We ran DFT (PBEsol) on trigonal U$_{2}$N$_{2}$S (space group P$\bar{3}$m1) and found that its mean atomic volume is 15.5 Å3/atom.
When Mg4STe3 (space group R3m) is calculated with MACE-MPA-0 (machine-learned potential), the isotropic shear modulus μ (Hill approximation) is 14.14 GPa, the Young's modulus E in the Hill approximation is 38.18 GPa, the elastic tensor component C$_{11}$ is 65.88 GPa, the elastic tensor component C$_{12}$ is 33.88 GPa, the elastic tensor component C$_{13}$ is 27.47 GPa and the elastic tensor component C$_{33}$ is 73.18 GPa.
When Co5PbGe (space group P4/mmm) is calculated with hybrid DFT (HSE06) (remark: doubtful: the cell isn't fully relaxed), the calculated band-gap energy is 0.00 eV.
When monoclinic ZnSiPSb (space group Cc) (fixed ZnSiPAs cell) is calculated with hybrid DFT (HSE06), the calculated direct band gap is 1.116 eV and the direction-averaged hole mass m$_{h}$ (harmonic mean) is 0.218 m_0.